Simulation summary

When gaseous Hf(NMe2)3(OSiH3)⁺ (doublet, cation of: tris(dimethylamido)(siloxo)hafnium) is calculated with ωB97X-D3(BJ), the highest Hirshfeld spin population of any NMe2 group is 0.90 and the Hirshfeld spin population on the siloxo ligand is 0.00.